First-principles data

According to dielectric-dependent range-separated hybrid r²SCAN, Si_W defect in a free-standing 2H-WSe2 monolayer has a lowest-energy charge state for a mid-gap Fermi level of 0.00 e, a highest stable charge state of 1 e and a most negative thermodynamically stable charge of -2 e.